DFT results

formula, case, functional, remark, result
gaseous Nb(NEt2)⁺, "rearranged, cation of: (diethylamido)niobium", ωB97M-V//ωB97X-D3(BJ), -, ground-state spin multiplicity (2S + 1) 4
gaseous IrH(PF3)4, -, ωB97M-V//PBE0-D3(BJ), -, ground-state multiplicity 1
gaseous BEtCl⁻, anion of: chloro(ethyl)boron, ωB97M-V//ωB97X-D3(BJ), -, ground-state spin multiplicity (2S + 1) 1
gaseous Hf(OtBu)2⁻, anion of: bis(tert-butoxo)hafnium, ωB97M-V//ωB97X-D3(BJ), -, ground-state spin multiplicity (2S + 1) 2
gaseous CoCpCl, -, ωB97M-V//ωB97X-D3(BJ), -, spin multiplicity of the ground state 4
gaseous WS2⁻, anion of: tungsten disulfide, ωB97M-V//ωB97X-D3(BJ), -, ground-state spin multiplicity (2S + 1) 4
gaseous OsH2, name: osmium dihydride, ωB97M-V//ωB97X-D3(BJ), -, ground-state spin multiplicity (2S + 1) 3
gaseous RuH(BH2O)F4, -, ωB97M-V//ωB97X-V, "spin-contaminated; a species has a lower, rearranged form", spin multiplicity of the ground state 3
gaseous RuOBr2⁻, anion of: dibromooxoruthenium, ωB97M-V//ωB97X-D3(BJ), -, ground-state spin multiplicity (2S + 1) 2
gaseous NbI4, -, ωB97M-V//ωB97X-D3(BJ), -, spin multiplicity of the ground state 2
gaseous Ru(cyclo[CH2CHCHCHCHCH])(CO)3, -, ωB97M-V//ωB97X-D3(BJ), -, spin multiplicity of the ground state 2
gaseous MoCp(OMe)⁻, anion of: (cyclopentadienyl)(methoxo)molybdenum, ωB97M-V//ωB97X-D3(BJ), -, ground-state spin multiplicity (2S + 1) 2
gaseous Sn(dmap)2, dmap: 1-dimethylamino-2-propoxo, ωB97M-V//PBE0-D3(BJ), -, ground-state multiplicity 1
gaseous RuO(N(CH3)2)F3, -, ωB97M-V//ωB97X-D3(BJ), -, spin multiplicity of the ground state 1
gaseous Ga(NEtMe)2⁻, anion of: bis(ethylmethylamido)gallium, ωB97M-V//ωB97X-D3(BJ), -, ground-state spin multiplicity (2S + 1) 1
gaseous MoO2(NEt2)⁺, cation of: (diethylamido)dioxomolybdenum, ωB97M-V//ωB97X-D3(BJ), -, ground-state spin multiplicity (2S + 1) 1